Compound; Space group; Case; Functional; Result
GaBSb2; R3m; -; r2SCAN; density of electronic states g(E) within roughly 0.4 eV on either side of the Fermi level 0.045 states/eV per atom
Al4As3P; P-43m; -; LAK; average volume per atom 23 A^3/atom
AlGaIn2O6; P-6m2; P dopant on an O site (next to 3 Ga), 16.7% P-doped; PBEsol; "mean dopant–neighbour distance over the 3 closest atoms 2.058 Å; ΔV/V (per-atom volumes) 15.77 %"
wurtzite AlN; P63mc; neutral Al vacancy, 36-atom cell; PBE; "average nearest-neighbor outward relaxation at the defect site 0.200 Å; maximum atomic displacement in the host lattice 0.221 Å"